DFT results

Within optB88-vdW//rev-vdW-DF2, the reaction Ru(Me-amd)2(CO)2* → Ru(Me-amd)2(CO)* + CO* on Ru(10-15) precovered with 11.8 H per nm² (1.69 nm² cell, Me-amd: N,N'-dimethylacetamidinate) (remark: the same calculation in rev-vdW-DF2 missed its lab check on clean surfaces' barriers; an adsorbed state may be short-lived; DFT didn't follow the whole path) is found to have an activation barrier from the adsorbed reactant of 0.45 eV.